Relaxed structures from a DFT study of these cases:
- a Si dangling bond (backed by two O and one Si) with As in place of the Si near the interface of SiO2 on Si0.75Ge0.25(110) strained to Si
- a Si dangling bond (backed by two O and one Si) near the interface of SiO2 on Si0.75Ge0.25(110) strained to Si

They can include metastable forms and reference structures, such as a clean host or a free molecule. Learned potentials proposed many of the starting structures, and made any amorphous part.

A periodic cell (AsGe24H5O73Si127, charge -2), relaxed in r2SCAN:
230
Lattice="10.8886 0 0 0 11.5491 0 -0.1192 0.8476 31.2664" pbc="T T T"
Si 1.498 4.1 0.549
Si 1.486 0.321 0.624
Si 7.926 2.159 0.643
Si 7.962 6.073 0.63
Si 1.458 7.902 0.645
Si 2.857 6.038 0.688
Si 2.725 9.882 0.703
Si 2.891 2.205 0.777
Si 6.675 4.133 0.839
Si 6.706 8.031 0.844
Si 8.068 9.932 0.809
Si 6.623 0.212 0.852
Si 0.007 4.115 2.445
Si -0.003 0.299 2.5
Si 9.488 2.197 2.453
Si 9.488 6.022 2.463
Ge 0.007 7.95 2.558
Si 9.532 9.922 2.616
Si 4.022 6.047 2.717
Si 3.983 9.905 2.686
Si 5.341 0.246 2.781
Si 4.038 2.179 2.785
Ge 5.395 4.12 2.814
Ge 5.388 7.995 2.793
Si 1.226 0.27 4.533
Si 8.164 2.185 4.469
Si 1.272 4.163 4.486
Si 8.198 6.043 4.504
Si 6.781 0.288 4.615
Ge 2.602 2.199 4.642
Si 2.66 6.045 4.611
Si 1.283 7.932 4.605
Ge 2.632 9.895 4.628
Ge 8.179 9.897 4.606
Si 6.858 4.123 4.663
Si 6.815 7.938 4.675
Si 10.849 0.237 6.51
Ge 9.47 2.17 6.491
Ge -0.019 4.156 6.502
Si 4.079 6.037 6.501
Si 9.487 6.086 6.469
Si 10.862 7.97 6.543
Si 5.453 0.248 6.563
Ge 4.074 2.208 6.59
Si 5.471 4.143 6.56
Si 5.427 7.964 6.571
Si 4.074 9.892 6.561
Si 9.511 9.883 6.586
Ge 8.121 6.059 8.435
Ge 1.34 0.264 8.475
Si 6.789 0.26 8.494
Si 2.702 2.217 8.537
Si 8.126 2.188 8.483
Si 1.33 4.1 8.483
Si 6.772 4.099 8.496
Ge 2.714 6.047 8.477
Si 1.334 8.002 8.469
Si 6.745 8.012 8.524
Si 2.74 9.874 8.499
Si 8.15 9.896 8.506
Si 9.494 2.182 10.401
Si -0.007 4.076 10.415
Si 4.079 6.089 10.444
Ge 9.557 6.063 10.415
Si 0.029 8.019 10.437
Si 9.524 9.899 10.415
Si -0.025 11.819 10.445
Ge 5.409 11.812 10.45
Si 4.011 2.195 10.468
Ge 5.413 4.119 10.463
Si 5.429 7.987 10.483
Si 4.034 9.862 10.461
Si 8.142 2.184 12.334
Si 2.685 2.182 12.405
Si 1.322 4.101 12.359
Si 6.789 4.091 12.418
Ge 2.681 6.064 12.367
Ge 8.142 6.053 12.4
Si 1.303 8.014 12.409
Si 6.744 7.987 12.436
Si 2.714 9.886 12.42
Ge 8.167 9.894 12.395
Si 1.351 11.799 12.368
Si 6.778 11.835 12.41
Si 4.068 2.17 14.321
Ge 9.533 2.211 14.273
Si 0.018 4.15 14.308
Si 5.437 4.073 14.34
Ge 4.108 6.065 14.338
Si 9.542 6.061 14.314
Si 5.424 11.815 14.34
Si -0.022 7.982 14.352
Si 5.43 8.036 14.395
Si 4.028 9.916 14.401
Si 9.491 9.865 14.388
Ge 0.032 11.77 14.372
Si 1.468 4.096 16.162
Ge 8.096 6.059 16.216
Si 2.789 2.166 16.283
Ge 8.2 2.188 16.293
Si 6.75 4.096 16.278
Si 2.736 6.032 16.279
Si 8.087 9.902 16.277
Si 6.75 11.813 16.28
Ge 1.32 7.978 16.376
Si 6.7 8.019 16.392
Si 2.728 9.924 16.397
Si 1.367 11.844 16.362
Si 0.2 4.191 18.074
Si 9.54 5.941 18.068
Si 4.122 2.179 18.234
Si 9.68 2.322 18.188
Si 5.444 4.117 18.246
Si 4.028 6 18.221
Si 9.432 9.953 18.176
Si 5.442 11.779 18.233
Si 10.706 7.967 18.296
Si -0.026 11.802 18.272
Si 5.303 7.946 18.356
Si 3.985 9.955 18.41
H 3.208 2.173 19.418
O 8.649 2.749 19.415
O 8.639 5.505 19.398
O 1.043 4.359 19.506
O 6.403 4.12 19.605
O 3.093 6.033 19.583
O 8.56 10.088 19.59
O 6.448 11.719 19.551
O 0.826 11.551 19.67
O 6.136 7.674 19.788
O 3.091 10.207 19.799
Si 7.98 4.128 19.945
Si 1.907 5.365 20.442
Si 7.446 10.852 20.467
Si 1.742 10.608 20.616
As -0.058 7.903 20.726
O 1.008 6.521 21.127
O 1.028 9.259 21.162
Si 6.142 8.183 21.311
O 6.674 9.712 21.325
O 8.261 4.121 21.517
O 8.11 11.885 21.525
O 2.545 4.506 21.654
O 4.665 8.197 21.993
O 1.975 11.463 21.974
O 7.028 7.209 22.284
O 3.137 2.105 22.6
O 4.994 3.983 22.585
Si 3.393 3.699 22.729
Si 7.731 0.825 23.015
O 6.639 2.006 23.032
Si 8.748 4.591 22.958
O 9.217 6.15 23.028
Si 2.123 0.984 23.166
O 9.996 3.708 23.451
Si 8.133 7.273 23.481
Si 6.115 3.412 23.619
Si 4.485 8.325 23.595
O 0.747 1.687 23.666
O 8.459 8.867 23.657
O 9.073 1.256 23.782
O 7.049 11.157 23.8
O 7.404 4.363 23.859
O 3.265 9.297 23.962
H 0.476 9.594 24.066
Si 10.24 2.287 24.189
O 4.141 6.859 24.21
O 5.861 8.903 24.243
O 2.963 4.07 24.258
Si 7.262 9.7 24.415
O 2.723 11.775 24.472
O 0.845 9.909 24.895
O 7.825 6.852 25.037
Si 2.426 10.254 24.963
O 5.359 3.267 25.055
Si 3.909 3.802 25.556
Si 3.614 6.694 25.739
O 10.135 2.537 25.793
O 2.013 6.942 25.822
O 7.616 9.908 25.978
O 10.28 7.138 26.108
O 9.052 4.875 26.325
O 4.02 5.235 26.312
Si 8.804 6.474 26.278
O 3.258 2.684 26.504
O 2.877 10.036 26.505
H 6.688 12.242 26.474
O 4.367 7.847 26.572
Si 0.805 7.053 26.891
Si 9.461 3.442 26.958
Si 6.785 10.879 26.995
O 5.322 10.26 27.181
Si 4.074 9.271 27.285
O 8.132 2.791 27.624
O 8.123 7.041 27.625
O 1.368 1.322 27.777
Si 2.647 2.29 27.937
O 0.883 5.78 27.867
O 1.019 8.324 27.851
O 10.477 3.608 28.208
O 7.487 10.88 28.447
O 9.868 12.035 28.549
O 2.179 3.649 28.688
O 9.694 9.434 28.702
O 3.738 1.491 28.828
Si 0.8 4.489 28.811
O 3.85 8.884 28.84
O 7.378 4.951 28.901
Si 7.447 3.352 28.989
Si 7.414 6.55 28.988
Si 0.374 9.188 29.037
Si 0.545 12.133 28.956
O 5.92 2.844 29.058
O 5.903 7.138 29.064
O 1.123 10.625 29.101
Si 8.943 10.814 29.1
Si 4.794 2.07 29.912
Si 4.759 7.985 29.85
O 8.297 2.911 30.304
O 8.303 6.985 30.279
O 0.677 1.342 30.379
O 0.564 4.887 30.356
O 0.509 8.507 30.49
O 3.771 6.98 30.647
O 8.864 10.903 30.701
O 5.516 0.912 30.773
O 5.519 8.998 30.846
H 3.535 10.748 30.816
O 3.979 3.057 30.897
H 5.589 5.025 30.98

A periodic cell (AsGe24H5O73Si127, charge -2), relaxed in r2SCAN:
230
Lattice="10.8886 0 0 0 11.5491 0 -0.1192 0.8476 31.2664" pbc="T T T"
Si 1.486 0.326 0.63
Si 7.929 2.166 0.645
Si 1.5 4.104 0.557
Si 7.965 6.079 0.638
Si 2.859 6.042 0.693
Si 1.459 7.906 0.657
Si 2.726 9.887 0.709
Si 2.893 2.209 0.781
Si 6.677 4.139 0.844
Si 8.07 9.938 0.816
Si 6.627 0.219 0.856
Si 6.708 8.038 0.851
Si -0.002 0.305 2.505
Si 9.489 2.203 2.456
Si 0.009 4.12 2.451
Si 9.49 6.027 2.47
Ge 0.009 7.955 2.569
Si 9.534 9.928 2.621
Si 4.023 6.053 2.722
Si 3.985 9.911 2.692
Si 5.343 0.252 2.784
Si 4.04 2.184 2.789
Ge 5.397 4.126 2.818
Ge 5.389 8.001 2.799
Si 1.228 0.275 4.538
Si 8.166 2.19 4.472
Si 1.274 4.169 4.491
Si 8.199 6.047 4.51
Si 6.783 0.294 4.618
Ge 2.604 2.204 4.646
Si 2.662 6.05 4.617
Si 1.286 7.937 4.614
Ge 2.634 9.901 4.634
Ge 8.18 9.902 4.611
Si 6.86 4.127 4.668
Si 6.817 7.943 4.681
Si 10.851 0.241 6.515
Ge 9.472 2.175 6.495
Ge -0.017 4.16 6.507
Si 4.081 6.041 6.506
Si 9.489 6.09 6.474
Si -0.026 7.974 6.55
Si 5.456 0.252 6.567
Ge 4.076 2.212 6.594
Si 5.474 4.147 6.564
Si 5.429 7.969 6.576
Si 4.077 9.896 6.566
Si 9.513 9.887 6.591
Ge 8.123 6.062 8.44
Ge 1.342 0.268 8.479
Si 6.791 0.264 8.498
Si 2.704 2.22 8.542
Si 8.128 2.191 8.487
Si 1.332 4.103 8.488
Si 6.774 4.103 8.5
Ge 2.716 6.05 8.481
Si 1.336 8.005 8.475
Si 6.748 8.016 8.529
Si 2.741 9.878 8.504
Si 8.152 9.9 8.51
Si 9.496 2.185 10.405
Si -0.005 4.08 10.42
Si 4.081 6.092 10.448
Ge 9.558 6.066 10.42
Si 0.03 8.022 10.443
Si 9.525 9.902 10.42
Si -0.023 11.823 10.449
Si 4.013 2.198 10.472
Ge 5.415 4.122 10.467
Si 5.431 7.991 10.487
Si 4.036 9.866 10.466
Ge 5.411 11.816 10.453
Si 8.143 2.189 12.337
Si 2.685 2.186 12.408
Si 1.324 4.106 12.362
Si 6.79 4.095 12.422
Ge 2.683 6.068 12.371
Ge 8.143 6.057 12.404
Si 1.305 8.018 12.414
Si 6.745 7.991 12.441
Si 2.715 9.891 12.424
Ge 8.168 9.897 12.4
Si 1.352 11.803 12.372
Si 6.78 11.838 12.413
Si 4.068 2.174 14.324
Ge 9.534 2.217 14.275
Si 5.436 4.077 14.343
Si 0.019 4.155 14.31
Ge 4.107 6.069 14.343
Si 9.542 6.065 14.319
Si 5.424 11.82 14.341
Si -0.021 7.986 14.357
Si 5.43 8.04 14.4
Si 4.029 9.92 14.403
Si 9.491 9.868 14.393
Ge 0.031 11.774 14.375
Si 1.466 4.1 16.165
Ge 8.094 6.062 16.22
Si 2.787 2.17 16.286
Ge 8.203 2.196 16.294
Si 6.748 4.1 16.282
Si 2.734 6.036 16.284
Si 8.087 9.906 16.282
Si 6.757 11.821 16.276
Ge 1.317 7.982 16.384
Si 6.699 8.022 16.399
Si 2.725 9.929 16.397
Si 1.365 11.849 16.366
Si 0.198 4.192 18.076
Si 9.536 5.943 18.074
Si 4.122 2.183 18.235
Si 9.678 2.324 18.192
Si 5.441 4.123 18.25
Si 4.023 6.006 18.228
Si 9.427 9.956 18.183
Si 5.452 11.79 18.226
Si 10.699 7.968 18.301
Si -0.027 11.803 18.277
Si 5.297 7.952 18.362
Si 3.995 9.97 18.4
H 3.212 2.169 19.421
O 8.647 2.753 19.419
O 8.635 5.508 19.404
O 1.044 4.355 19.506
O 6.45 11.726 19.55
O 6.399 4.122 19.609
O 3.086 6.037 19.589
O 8.555 10.091 19.598
O 0.827 11.55 19.672
O 6.117 7.682 19.803
O 3.12 10.253 19.792
Si 7.977 4.13 19.949
Si 1.9 5.364 20.445
Si 7.442 10.859 20.473
Si 1.763 10.619 20.612
As -0.041 7.921 20.734
O 0.993 6.513 21.129
O 1.094 9.24 21.123
Si 6.12 8.197 21.323
O 6.665 9.721 21.332
O 8.255 4.123 21.522
O 8.1 11.895 21.53
O 2.537 4.504 21.658
O 4.641 8.224 22.004
O 1.99 11.475 21.967
O 6.995 7.218 22.302
O 3.138 2.109 22.619
O 4.984 3.996 22.592
Si 3.385 3.703 22.736
Si 7.721 0.839 23.018
O 6.626 2.018 23.034
Si 8.74 4.601 22.96
O 9.198 6.164 23.025
Si 2.113 0.986 23.168
O 9.993 3.727 23.461
Si 8.111 7.28 23.488
Si 6.106 3.424 23.622
Si 4.459 8.342 23.606
O 0.738 1.702 23.654
O 8.433 8.873 23.667
O 9.059 1.281 23.784
O 7.039 11.174 23.807
O 7.398 4.373 23.864
O 3.219 9.284 23.989
Si 10.236 2.299 24.187
O 4.134 6.868 24.218
O 2.954 4.083 24.265
O 5.832 8.931 24.253
Si 7.242 9.714 24.419
O 2.704 11.785 24.486
H 0.404 9.202 24.725
O 0.798 10.069 24.836
O 7.825 6.857 25.049
Si 2.397 10.27 24.976
O 5.352 3.283 25.061
Si 3.899 3.811 25.561
Si 3.612 6.705 25.747
O 10.138 2.546 25.794
O 2.007 6.968 25.835
O 7.603 9.917 25.982
O 10.29 7.164 26.109
O 9.077 4.891 26.336
O 4.003 5.243 26.321
Si 8.81 6.486 26.285
O 3.253 2.69 26.508
O 2.868 10.028 26.513
H 6.684 12.254 26.484
O 4.371 7.852 26.582
Si 0.806 7.045 26.916
Si 9.467 3.448 26.962
Si 6.778 10.89 27.002
O 5.314 10.275 27.189
Si 4.072 9.277 27.292
O 8.129 2.805 27.621
O 8.138 7.052 27.635
O 1.371 1.319 27.782
Si 2.65 2.288 27.941
O 0.879 5.763 27.868
O 1.012 8.317 27.873
O 10.478 3.598 28.218
O 7.485 10.887 28.452
O 9.868 12.039 28.552
O 2.18 3.643 28.699
O 9.69 9.439 28.707
O 3.744 1.492 28.829
Si 0.799 4.476 28.824
O 3.85 8.888 28.847
O 7.379 4.961 28.9
Si 7.447 3.362 28.989
Si 7.42 6.56 28.995
Si 0.544 12.135 28.962
O 5.92 2.854 29.059
O 5.91 7.151 29.068
Si 0.366 9.192 29.055
O 1.12 10.626 29.11
Si 8.94 10.821 29.105
Si 4.797 2.074 29.915
Si 4.762 7.991 29.857
O 8.297 2.92 30.304
O 8.309 6.991 30.287
O 0.677 1.346 30.383
O 0.563 4.889 30.363
O 0.498 8.513 30.507
O 3.775 6.984 30.652
O 8.864 10.909 30.706
O 5.523 0.918 30.773
H 3.535 10.753 30.821
O 3.98 3.059 30.9
O 5.52 9.005 30.853
H 5.593 5.032 30.984

A periodic cell (AsGe24H5O73Si127), relaxed in r2SCAN:
230
Lattice="10.8886 0 0 0 11.5491 0 -0.1192 0.8476 31.2664" pbc="T T T"
Si 1.511 4.102 0.542
Si 1.494 0.328 0.616
Si 7.935 2.164 0.628
Si 7.968 6.083 0.628
Si 2.864 6.043 0.675
Si 1.465 7.905 0.651
Si 2.727 9.887 0.701
Si 6.632 0.219 0.845
Si 2.901 2.208 0.768
Si 6.685 4.138 0.832
Si 6.713 8.04 0.838
Si 8.076 9.94 0.801
Si 0.005 0.307 2.503
Si 9.495 2.205 2.452
Si 0.02 4.124 2.452
Si 9.496 6.028 2.462
Ge 0.016 7.955 2.569
Si 9.54 9.928 2.618
Si 4.029 6.051 2.709
Si 3.989 9.909 2.691
Si 5.349 0.251 2.777
Si 4.046 2.185 2.784
Ge 5.404 4.126 2.806
Ge 5.396 7.999 2.79
Si 1.238 0.273 4.54
Si 8.161 2.196 4.463
Si 1.284 4.161 4.487
Si 8.2 6.046 4.492
Si 6.784 0.292 4.613
Ge 2.614 2.201 4.642
Si 2.667 6.049 4.6
Si 1.298 7.946 4.609
Ge 2.644 9.904 4.633
Ge 8.184 9.906 4.599
Si 6.856 4.131 4.657
Si 6.824 7.948 4.668
Si 10.85 0.247 6.508
Ge 9.464 2.171 6.478
Ge -0.021 4.151 6.492
Si 4.079 6.044 6.503
Si 9.495 6.088 6.465
Si 10.861 7.981 6.55
Si 5.456 0.259 6.557
Ge 4.074 2.209 6.59
Si 5.468 4.145 6.554
Si 5.432 7.973 6.568
Si 4.079 9.9 6.561
Si 9.51 9.891 6.579
Ge 8.121 6.062 8.424
Ge 1.342 0.268 8.472
Si 6.787 0.266 8.489
Si 2.7 2.221 8.532
Si 8.123 2.19 8.467
Si 1.332 4.107 8.479
Si 6.771 4.102 8.494
Ge 2.715 6.05 8.473
Si 1.335 7.996 8.479
Si 6.746 8.006 8.523
Si 2.735 9.874 8.5
Si 8.143 9.898 8.497
Si 9.485 2.187 10.394
Si -0.015 4.085 10.41
Si 4.072 6.084 10.431
Ge 9.54 6.061 10.401
Si 0.014 8.018 10.436
Si 9.51 9.899 10.416
Si -0.037 11.819 10.44
Ge 5.403 11.814 10.446
Si 4.008 2.201 10.469
Ge 5.414 4.124 10.462
Si 5.426 7.986 10.479
Si 4.031 9.863 10.47
Si 8.131 2.191 12.325
Si 2.676 2.187 12.4
Si 1.314 4.1 12.354
Si 6.779 4.093 12.418
Ge 2.672 6.063 12.354
Ge 8.133 6.052 12.39
Si 1.303 8.018 12.415
Si 6.742 7.991 12.436
Si 2.702 9.899 12.42
Ge 8.161 9.898 12.391
Si 1.338 11.806 12.365
Si 6.773 11.833 12.403
Si 4.053 2.17 14.312
Ge 9.513 2.217 14.262
Si 0.006 4.15 14.303
Si 5.423 4.071 14.339
Ge 4.096 6.064 14.332
Si 9.525 6.061 14.317
Si 5.416 11.823 14.325
Si -0.032 7.979 14.368
Si 5.422 8.031 14.394
Si 4.028 9.918 14.39
Si 9.482 9.865 14.383
Ge 0.012 11.782 14.359
Si 1.454 4.096 16.161
Ge 8.073 6.053 16.209
Si 2.777 2.165 16.273
Ge 8.192 2.195 16.283
Si 6.726 4.094 16.287
Si 2.728 6.031 16.268
Si 8.072 9.903 16.268
Si 1.35 11.846 16.349
Si 6.75 11.825 16.259
Ge 1.31 7.97 16.38
Si 6.684 8.015 16.391
Si 2.712 9.922 16.382
Si 0.186 4.192 18.079
Si 9.516 5.938 18.065
Si 4.109 2.177 18.231
Si 9.662 2.322 18.192
Si 4.012 6.003 18.221
Si 9.406 9.958 18.177
Si 5.452 11.795 18.219
Si 5.423 4.117 18.263
Si 10.671 7.967 18.282
Si -0.043 11.799 18.274
Si 5.287 7.946 18.37
Si 3.999 9.972 18.387
H 3.177 2.152 19.4
O 8.619 2.755 19.398
O 8.604 5.509 19.379
O 1.036 4.346 19.498
O 6.456 11.732 19.527
O 6.381 4.118 19.615
O 3.041 6.054 19.55
O 8.539 10.086 19.584
O 0.822 11.538 19.651
O 6.11 7.68 19.797
O 3.114 10.265 19.756
Si 7.961 4.131 19.953
Si 1.891 5.36 20.443
Si 7.433 10.862 20.471
Si 1.767 10.623 20.603
As -0.034 7.926 20.729
O 0.974 6.506 21.116
O 1.121 9.226 21.09
Si 6.112 8.196 21.326
O 6.644 9.726 21.312
O 8.272 4.129 21.512
O 8.097 11.898 21.517
O 2.552 4.51 21.639
O 1.991 11.48 21.947
O 4.632 8.219 21.996
O 6.998 7.222 22.292
O 3.137 2.112 22.595
O 4.988 3.999 22.582
Si 3.391 3.704 22.729
Si 7.724 0.844 23.012
O 6.633 2.026 23.019
Si 8.747 4.609 22.959
O 9.2 6.174 23.011
Si 2.117 0.991 23.157
O 9.998 3.733 23.455
Si 8.112 7.285 23.485
O 0.742 1.706 23.635
Si 6.109 3.427 23.616
Si 4.453 8.343 23.603
O 8.429 8.879 23.658
O 9.066 1.284 23.768
O 7.04 11.178 23.795
O 7.399 4.382 23.851
O 3.212 9.285 23.98
Si 10.242 2.302 24.177
O 4.133 6.87 24.215
O 5.83 8.935 24.238
O 2.955 4.079 24.256
Si 7.238 9.72 24.414
O 2.707 11.785 24.468
H 0.376 9.225 24.819
O 0.794 10.088 24.823
O 7.835 6.86 25.046
Si 2.393 10.273 24.969
O 5.353 3.282 25.052
Si 3.902 3.813 25.554
Si 3.62 6.708 25.748
O 10.146 2.545 25.785
O 2.016 6.973 25.846
O 7.595 9.922 25.978
O 10.3 7.175 26.115
O 9.091 4.896 26.332
O 4.008 5.243 26.316
Si 8.823 6.49 26.28
O 3.254 2.697 26.509
O 2.864 10.024 26.506
H 6.688 12.264 26.486
O 4.383 7.855 26.582
Si 9.477 3.449 26.95
Si 0.815 7.047 26.923
Si 6.774 10.897 26.998
O 5.308 10.289 27.191
Si 4.074 9.281 27.283
O 8.137 2.811 27.613
O 8.148 7.051 27.634
O 1.377 1.319 27.789
Si 2.654 2.292 27.94
O 0.882 5.766 27.88
O 1.02 8.315 27.891
O 10.483 3.592 28.214
O 7.481 10.887 28.453
O 9.869 12.041 28.548
O 2.183 3.64 28.715
O 9.689 9.438 28.708
O 3.748 1.497 28.834
Si 0.8 4.473 28.821
O 3.854 8.891 28.843
O 7.389 4.963 28.919
Si 7.461 3.364 28.981
Si 7.433 6.562 28.99
Si 0.543 12.137 28.959
O 5.938 2.85 29.068
O 5.926 7.157 29.078
Si 0.364 9.194 29.058
O 1.117 10.628 29.129
Si 8.939 10.823 29.094
Si 4.768 7.997 29.846
Si 4.808 2.073 29.909
O 8.314 2.918 30.301
O 8.323 6.992 30.289
O 0.664 1.345 30.389
O 0.556 4.879 30.368
O 0.481 8.522 30.522
O 3.787 6.986 30.651
O 8.873 10.913 30.702
O 5.523 0.912 30.776
H 3.556 10.752 30.831
O 4.003 3.058 30.911
O 5.514 9.011 30.859
H 5.59 5.034 30.983

A periodic cell (AsGe24H5O73Si127), relaxed in r2SCAN:
230
Lattice="10.8886 0 0 0 11.5491 0 -0.1192 0.8476 31.2664" pbc="T T T"
Si 1.508 4.103 0.54
Si 1.495 0.329 0.617
Si 7.933 2.162 0.633
Si 7.966 6.082 0.626
Si 1.465 7.906 0.642
Si 2.862 6.042 0.678
Si 2.727 9.888 0.701
Si 6.629 0.217 0.847
Si 2.899 2.21 0.77
Si 6.684 4.138 0.833
Si 6.712 8.04 0.837
Si 8.075 9.94 0.8
Si 0.004 0.306 2.503
Si 9.494 2.205 2.455
Si 0.018 4.123 2.451
Si 9.494 6.028 2.46
Ge 0.014 7.955 2.562
Si 9.538 9.928 2.618
Si 4.028 6.051 2.711
Si 3.987 9.909 2.691
Si 5.347 0.251 2.779
Si 4.045 2.185 2.785
Ge 5.403 4.126 2.808
Ge 5.395 7.999 2.79
Si 1.237 0.273 4.541
Si 8.159 2.196 4.465
Si 1.283 4.161 4.486
Si 8.2 6.046 4.491
Si 6.783 0.291 4.615
Ge 2.612 2.201 4.643
Si 2.665 6.049 4.601
Si 1.296 7.946 4.605
Ge 2.642 9.903 4.633
Ge 8.183 9.906 4.6
Si 6.855 4.131 4.658
Si 6.822 7.948 4.668
Si 10.849 0.247 6.509
Ge 9.463 2.171 6.48
Ge -0.023 4.151 6.493
Si 4.077 6.044 6.503
Si 9.494 6.089 6.465
Si 10.86 7.981 6.548
Si 5.454 0.259 6.558
Ge 4.073 2.209 6.591
Si 5.467 4.145 6.555
Si 5.431 7.972 6.568
Si 4.078 9.899 6.561
Si 9.509 9.891 6.579
Ge 8.12 6.062 8.424
Ge 1.341 0.268 8.473
Si 6.786 0.266 8.49
Si 2.699 2.221 8.533
Si 8.121 2.19 8.468
Si 1.331 4.107 8.48
Si 6.77 4.103 8.494
Ge 2.714 6.05 8.473
Si 1.334 7.996 8.478
Si 6.745 8.006 8.524
Si 2.734 9.874 8.501
Si 8.142 9.898 8.498
Si 9.485 2.187 10.395
Si -0.016 4.085 10.411
Si 4.071 6.084 10.432
Ge 9.539 6.061 10.401
Si 0.014 8.018 10.435
Si 9.51 9.9 10.416
Si -0.038 11.82 10.441
Ge 5.402 11.814 10.447
Si 4.008 2.201 10.47
Ge 5.413 4.124 10.463
Si 5.426 7.986 10.479
Si 4.03 9.863 10.472
Si 8.131 2.191 12.326
Si 2.675 2.187 12.402
Si 1.312 4.099 12.356
Si 6.78 4.093 12.419
Ge 2.671 6.063 12.355
Ge 8.133 6.052 12.39
Si 1.302 8.019 12.415
Si 6.742 7.991 12.436
Si 2.702 9.9 12.422
Ge 8.16 9.898 12.391
Si 1.338 11.806 12.366
Si 6.773 11.833 12.404
Si 4.053 2.17 14.313
Ge 9.511 2.216 14.265
Si 0.004 4.149 14.306
Si 5.424 4.071 14.339
Ge 4.097 6.063 14.331
Si 9.525 6.061 14.318
Si 5.416 11.823 14.327
Si -0.034 7.979 14.367
Si 5.421 8.031 14.394
Si 4.028 9.919 14.392
Si 9.482 9.866 14.383
Ge 0.012 11.782 14.36
Si 1.455 4.097 16.163
Ge 8.072 6.054 16.209
Si 2.778 2.166 16.275
Ge 8.188 2.192 16.286
Si 6.726 4.093 16.287
Si 2.731 6.031 16.266
Si 8.07 9.904 16.268
Si 6.742 11.822 16.267
Ge 1.314 7.97 16.375
Si 6.683 8.017 16.39
Si 2.714 9.923 16.385
Si 1.352 11.847 16.351
Si 0.187 4.194 18.081
Si 9.517 5.94 18.063
Si 4.107 2.178 18.235
Si 9.661 2.325 18.192
Si 4.016 6.002 18.219
Si 9.408 9.96 18.174
Si 5.442 11.79 18.231
Si 5.426 4.117 18.264
Si 10.676 7.971 18.276
Si -0.043 11.804 18.274
Si 5.29 7.945 18.371
Si 3.988 9.963 18.401
H 3.173 2.161 19.402
O 8.621 2.757 19.399
O 8.607 5.512 19.378
O 1.032 4.352 19.503
O 3.044 6.053 19.547
O 6.455 11.731 19.532
O 6.384 4.122 19.616
O 8.542 10.086 19.581
O 0.819 11.545 19.654
O 6.123 7.677 19.791
O 3.082 10.224 19.767
Si 7.963 4.135 19.954
Si 1.895 5.363 20.444
Si 7.437 10.86 20.471
Si 1.745 10.617 20.612
As -0.051 7.911 20.72
O 0.987 6.518 21.116
O 1.053 9.249 21.133
Si 6.128 8.19 21.322
O 6.65 9.723 21.31
O 8.277 4.133 21.512
O 8.106 11.893 21.517
O 2.557 4.515 21.64
O 4.649 8.204 21.993
O 1.975 11.472 21.959
O 7.022 7.22 22.283
O 3.135 2.112 22.582
O 4.995 3.991 22.577
Si 3.397 3.703 22.727
Si 7.732 0.837 23.013
O 6.646 2.022 23.018
Si 8.752 4.606 22.962
O 9.214 6.168 23.019
Si 2.125 0.993 23.161
O 9.999 3.722 23.451
Si 8.126 7.284 23.486
Si 6.116 3.422 23.615
Si 4.472 8.335 23.6
O 0.748 1.697 23.651
O 8.448 8.88 23.653
O 9.079 1.266 23.769
O 7.403 4.38 23.85
O 7.047 11.17 23.792
O 3.245 9.3 23.962
H 0.44 9.598 24.122
Si 10.245 2.296 24.183
O 4.139 6.867 24.213
O 5.851 8.92 24.235
O 2.963 4.072 24.254
Si 7.254 9.714 24.416
O 2.721 11.779 24.462
O 0.835 9.932 24.93
O 5.359 3.272 25.049
O 7.829 6.862 25.041
Si 2.42 10.264 24.97
Si 3.911 3.809 25.553
Si 3.619 6.702 25.745
O 10.141 2.542 25.788
O 2.018 6.951 25.834
O 7.608 9.922 25.978
O 10.288 7.149 26.116
O 9.058 4.883 26.323
O 4.025 5.24 26.311
Si 8.813 6.482 26.279
O 3.26 2.695 26.508
O 2.884 10.048 26.509
H 6.686 12.256 26.484
O 4.374 7.855 26.578
Si 0.811 7.063 26.901
Si 9.47 3.45 26.951
Si 6.783 10.891 27
O 5.325 10.27 27.202
Si 4.077 9.279 27.287
O 8.14 2.8 27.624
O 8.133 7.046 27.63
O 1.375 1.33 27.788
Si 2.652 2.302 27.94
O 0.887 5.795 27.886
O 1.027 8.333 27.865
O 10.484 3.613 28.206
O 7.489 10.891 28.454
O 9.872 12.045 28.552
O 2.183 3.655 28.705
O 9.696 9.441 28.71
O 3.741 1.504 28.838
Si 0.802 4.494 28.812
O 3.85 8.887 28.846
O 7.391 4.957 28.925
Si 7.463 3.358 28.987
Si 7.428 6.557 28.99
Si 0.375 9.198 29.043
Si 0.547 12.142 28.959
O 5.938 2.848 29.073
O 5.92 7.149 29.08
O 1.125 10.635 29.125
Si 8.946 10.824 29.097
Si 4.765 7.993 29.847
Si 4.804 2.076 29.913
O 8.315 2.914 30.308
O 8.319 6.992 30.288
O 0.668 1.349 30.39
O 0.557 4.883 30.365
O 0.499 8.52 30.505
O 3.786 6.983 30.655
O 8.876 10.914 30.705
O 5.516 0.913 30.781
H 3.558 10.753 30.833
O 4.002 3.062 30.914
O 5.513 9.008 30.858
H 5.588 5.032 30.985
